{"formula": "carbon diselenide", "sg": "Pa-3", "xc": "optB88-vdW", "volume [Å³ per atom]": 29.7}
{"formula": "Ba3V2O6", "sg": "I4/mmm", "xc": "MACE-MPA-0 (machine-learned potential)", "volume [Å³ per atom]": 16.4}
{"formula": "Br6C6", "sg": "P2_1/c", "case": "biaxial ε_∥ = -0.75%, (100) plane", "xc": "rVV10", "hole mass (harmonic mean over directions) [m_e]": 1.875}
{"formula": "HgZnSSe", "sg": "P63mc", "xc": "r²SCAN", "hole mass (harmonic mean over directions) [m_e]": 0.198}
{"formula": "Hf2CAs", "sg": "P63/mmc", "case": "on the lattice of Hf2CSb", "xc": "WC", "density of states within about 0.2 eV of the Fermi level [states/eV per atom]": 0.584}
{"formula": "C24H56BiI9N4", "sg": "P-1", "xc": "r²SCAN", "remark": "doubtful: the cell isn't fully relaxed", "hole mass (harmonic mean over directions) [m_e]": 2.829}
{"formula": "CNVZr", "sg": "R3m", "case": "+1% uniaxial strain parallel to [0001]", "xc": "SevenNet-l3i5 (machine-learned potential)", "energy relative to the unstrained cell [meV/atom]": 1.201, "uniaxial stress, positive in tension [GPa]": 3.592}
{"formula": "Pb6GeSi5", "sg": "P3m1", "xc": "SOGGA", "computed band gap [eV]": 0.00}
{"formula": "PdCu2Te6", "sg": "P-31m", "case": "+1.5% biaxial strain in the (0001) plane, other dimensions held", "xc": "GGA-PBEsol", "density of states within about 0.2 eV of the Fermi level [states/eV per atom]": 0.528, "energy relative to the unstrained cell [meV/atom]": 5.130, "mean in-plane stress, positive in tension [GPa]": 2.334}
{"formula": "TcPdO4", "sg": "P21/c", "xc": "SevenNet-l3i5 (machine-learned potential)", "remark": "without LO-TO splitting", "highest zone-center phonon [cm⁻¹]": 670}
{"formula": "AsS4Ti", "sg": "P2/m", "xc": "LDA", "density of states within about 0.2 eV of the Fermi level [states/eV per atom]": 0.450}
{"formula": "CuIr4V4Zn3", "sg": "I4mm", "xc": "r²SCAN", "density of states within about 0.4 eV of the Fermi level [states/eV per atom]": 0.370}
{"formula": "GePb3Se4", "sg": "R-3m", "xc": "LDA", "remark": "doubtful: it includes the strain energy of another functional's geometry", "formation energy [eV per atom]": -0.26}
{"formula": "Cu2IrNi", "sg": "C2/m", "case": "biaxial ε_∥ = -1%, (100) plane", "xc": "r²SCAN", "density of states within about 0.2 eV of the Fermi level [states/eV per atom]": 0.853, "mean Fermi velocity [10⁵ m/s]": 3.190, "energy relative to the unstrained cell [meV/atom]": 3.606, "mean in-plane stress, positive in tension [GPa]": -4.995}
{"formula": "Zr4PSe5", "sg": "C2/m", "case": "+2.4% biaxial strain in the (001) plane", "xc": "BEEF-vdW", "density of states within about 0.2 eV of the Fermi level [states/eV per atom]": 0.399}
{"formula": "CrMn2Pd", "sg": "Fm-3m", "case": "at the lattice parameters of CrMn2Ni", "xc": "LDA (VWN)", "remark": "doubtful", "magnetic moment [μB per atom]": 1.10}
{"formula": "S6Te2VW3", "sg": "Imm2", "xc": "r²SCAN", "density of states within about 0.4 eV of the Fermi level [states/eV per atom]": 0.288}
{"formula": "AlCuF6Rb", "sg": "P312", "xc": "LDA", "spin polarisation near the Fermi level [%]": -100, "largest spin moment on one atom [μB]": 0.735}
{"formula": "CCoGaMo", "sg": "P-6m2", "xc": "LDA", "remark": "doubtful: it includes the strain energy of another functional's geometry", "formation energy [eV per atom]": -0.14}
{"formula": "Co4NbW", "sg": "F-43m", "xc": "LDA", "magnetic moment [μB per atom]": 0.20}
{"formula": "Au2ZnSiS4", "sg": "I-4", "xc": "mTASK", "electron effective mass [electron masses]": 0.21}
{"formula": "InMo3O9", "sg": "P6mm", "case": "+3.6% uniaxial deformation along [0001], cell otherwise fixed", "xc": "PBEsol+DMFT", "largest lasting moment of a d shell in the paramagnet [μB]": 0.292, "largest instantaneous moment of a d shell [μB]": 1.576, "mass enhancement of the quasiparticles": 1.388}
{"formula": "Al2Co3Se6", "sg": "R3", "xc": "MACE-MPA-0 (machine-learned potential)", "remark": "without LO-TO splitting", "highest zone-center phonon [cm⁻¹]": 356}
{"formula": "Y3GaO6", "sg": "Cmc21", "case": "+1.6% uniaxial strain along [100]", "xc": "HSE06", "longest distance from Y to its first shell of neighbours [Å]": 2.561, "mean transverse strain [%]": -0.358}